First-principles data

Crystal; Symmetry; Case; Method; Remark; Result
HfAuAl; P-62m; -; r2SCAN+D3(BJ)-ATM; -; density of states N(E) averaged over approximately EF ± 0.2 eV 0.319 states/eV per atom
TaV₅C₆(010) slab; C2/m; film 13.3 angstroms in thickness; r2SCAN+D3(BJ); -; surface energy σ 3.71 J/m2
Co₃AgCu₃(112̄0) slab; R3m; film 6.4 angstroms in thickness; r²SCAN; -; net spin moment 0.81 μB/atom
SrPdAuSn2; P4/nmm; (100) surface, 7.0 Å film; GGA-PBEsol; -; density of states N(E) averaged over approximately EF ± 0.2 eV 0.502 states/eV per atom
MgCdAgInS4; Cm; -; PET-MAD-S 1.6 (machine-learned potential); -; "transverse sound velocity vt of the polycrystalline aggregate 1.897 km s⁻¹; Debye temperature from elastic constants 220.0 K"
MnFeGa₁₂; Amm2; Al substitutional on Ga (next to 1 Fe and 10 Ga), on 1 of 24 sublattice sites; HSE; doubtful: the cells may differ in a second way, such as a distortion that only some of them made, so their differences needn't come from the stated change; density of states N(E) averaged over approximately EF ± 0.4 eV 0.219 states/eV per atom
Pd₅Zn₆(110) slab; C2/m; film 10.5 angstroms in thickness; GGA-PBEsol; -; density of states N(E) averaged over approximately EF ± 0.2 eV 0.330 states/eV per atom
W₃MoGe₂Si₆; C2/m; neutral W-on-Ge antisite, simulation box of 36 atoms; r²SCAN; -; density of states N(E) averaged over approximately EF ± 0.4 eV 0.235 states/eV per atom
FeCo₂PtNi₄; P4mm; neutral vacant Ni site (next to 4 Co, 4 Ni and 4 Pt), simulation box of 32 atoms; optPBE-vdW; -; "density of states N(E) averaged over approximately EF ± 0.4 eV 1.120 states/eV per atom; spin polarization P close to the Fermi level -51.91 %; total spin moment ms of the cell 35.37 μB; maximum site-projected spin moment 2.733 μB"
Cr2RhN; R3m; (11-20) surface, 8.0 Å film; MACE-MPA-0 (machine-learned potential); -; surface energy σ 2.41 J/m2
MoIr4Cu3Al4; C2; (100) surface, 4.1 Å film; r2SCAN+SOC; -; density of states N(E) averaged over approximately EF ± 0.2 eV 0.703 states/eV per atom
Heusler TaCo₂Ga(110) slab; -; film 4.2 angstroms in thickness; GGA-PBEsol; -; work function 4.50 eV
MgPt2Ga; I4/mmm; Li substituting for Mg, 1 in 8; GGA-PBEsol; -; substitution energy -0.07 eV
CoSi; Pnma; -; HSE; -; theoretical band-gap energy 0.00 eV
HfNi2Si2; I4/mmm; Cd substituting for Hf, 1 in 5; r²SCAN; -; "a 3.771 Å; unit-cell parameter c 9.516 Å; average bond length at the dopant site (16 nearest neighbors) 2.977 Å; change in average atomic volume 1.431 %"
Zr₃Co₂In₃; P31m; neutral In self-interstitial, supercell size: 24 atoms, reference: pure elements; GGA-PBEsol; -; formation energy E_f 2.73 eV